[MACE-MPA-0 (machine-learned potential)] GaGe₄In₃O₁₄ (R3̄m, No. 166) (remark: doubtful: the cell and its end members may not have kept one structure): energy relative to the composition-weighted average of In₂Ge₂O₇ and Ga₂Ge₂O₇ in their Fd3̄m forms = -4.633 meV atom⁻¹